Q: What does LDA give for Mg2Cu3PtZn6 [Imm2] (remark: doubtful: it includes the strain energy of another functional's geometry)?
A: The energy of mixing from MgPt2Zn3 and MgCu2Zn3 in the P6/mmm structure is -8.636 meV/atom.